{"compound": "amorphous indium gallium zinc oxide with an atomic ratio of In:Ga:Zn = 1:1:4", "system": "Zn atom (bonded to 5 O; to 4 O without the defect; 2.64 Å from the defect) at interstitial H (charge -1; as a hydroxyl; nearest metals Ga at 2.5 Å, Zn at 2.6 Å, Zn at 2.6 Å, Zn at 2.9 Å and Ga at 2.9 Å)", "method": "r2SCAN", "remark": "such values missed their lab check; a learned potential made the glass; it may ionize in a larger cell; metals trap two of the electrons, and in HSE06 such forms are almost never as stable as charge +1; the sign means little, as η is near 1", "quadrupole coupling C_Q of ⁶⁷Zn [MHz]": 19.2, "field-gradient asymmetry η": 0.95}
{"compound": "a-In-Zn-O (cation ratio In:Zn = 1:5)", "system": "Zn atom (bonded to 5 O; to 4 O without the defect; 3.71 Å from the defect) at an O vacancy holding one H (charge -1; as H on metal; the missing O was bonded to 2 In and 1 Zn; nearest metals In at 1.7 Å, Zn at 1.8 Å, In at 2.6 Å, Zn at 2.8 Å and In at 3.0 Å)", "method": "LAK on r2SCAN geometries", "remark": "such values missed their lab check; a learned potential made the glass; it may ionize in a larger cell; metals trap two of the electrons, and in HSE06 such forms are almost never as stable as charge +1", "quadrupole coupling C_Q of ⁶⁷Zn [MHz]": -12.2}
{"compound": "amorphous indium gallium zinc oxide with an atomic ratio of In:Ga:Zn = 1:4:1", "system": "Zn atom (bonded to 3 O and 1 H; to 4 O without the defect; 1.80 Å from the defect) at interstitial H (charge -1; as H on metal; nearest metals Ga at 1.6 Å, Zn at 1.8 Å, Ga at 2.8 Å, Ga at 2.9 Å and Ga at 3.0 Å)", "method": "LAK on r2SCAN geometries", "remark": "such values missed their lab check; a learned potential made the glass; usually not the lowest form at this charge", "quadrupole coupling C_Q of ⁶⁷Zn [MHz]": 23.6}
{"compound": "amorphous In-Ga-Zn oxide (In:Ga:Zn = 2:1:3)", "system": "Zn atom (bonded to 4 O at 1.85 to 2.35 Å), defect-free, quenched sample 7", "method": "r2SCAN with semicore states", "remark": "such values missed their lab check; a learned potential made the glass", "quadrupole coupling C_Q of ⁶⁷Zn [MHz]": 50.8}
{"compound": "a-In-Zn-O (cation ratio In:Zn = 1:2)", "system": "Zn atom (bonded to 4 O; 3.92 Å from the defect) at an O vacancy holding two H (charge +2; as one H on metal and a hydroxyl; the missing O was bonded to 2 In and 1 Zn; nearest metals Zn at 1.9 Å, In at 2.0 Å, In at 2.0 Å, In at 3.2 Å and Zn at 3.9 Å)", "method": "HSE06 on r2SCAN geometries", "remark": "such values missed their lab check; a learned potential made the glass", "quadrupole coupling C_Q of ⁶⁷Zn [MHz]": 22.5}
{"compound": "a-Ga-Zn-O (cation ratio Ga:Zn = 1:5)", "system": "Zn atom (bonded to 3 O; to 4 O without the defect; 2.43 Å from the defect) at an O vacancy holding one H (charge +1; as H on metal; the missing O was bonded to 5 Zn; nearest metals Zn at 2.1 Å, Zn at 2.1 Å, Zn at 2.4 Å, Zn at 2.4 Å and Zn at 2.8 Å)", "method": "HSE06 on r2SCAN geometries", "remark": "such values missed their lab check; a learned potential made the glass", "quadrupole coupling C_Q of ⁶⁷Zn [MHz]": 54.0}
{"compound": "amorphous indium gallium zinc oxide with an atomic ratio of In:Ga:Zn = 1:3:6", "system": "Zn atom (bonded to 4 O; 3.55 Å from the defect) at an O vacancy holding one H (charge +1; as H on metal; the missing O was bonded to 4 Zn; nearest metals Zn at 1.8 Å, Zn at 2.1 Å, Zn at 2.7 Å, Zn at 2.8 Å and Ga at 3.5 Å)", "method": "LAK on r2SCAN geometries", "remark": "such values missed their lab check; a learned potential made the glass", "quadrupole coupling C_Q of ⁶⁷Zn [MHz]": 17.6}
{"compound": "a-In-Zn-O (cation ratio In:Zn = 1:3)", "system": "Zn atom (bonded to 4 O; 2.08 Å from the defect) at an O vacancy (charge +2; the missing O was bonded to 1 In and 3 Zn; nearest metals Zn at 2.1 Å, Zn at 2.1 Å, In at 2.5 Å, Zn at 2.8 Å and In at 3.3 Å)", "method": "LAK on r2SCAN geometries", "remark": "such values missed their lab check; a learned potential made the glass", "quadrupole coupling C_Q of ⁶⁷Zn [MHz]": -20.9}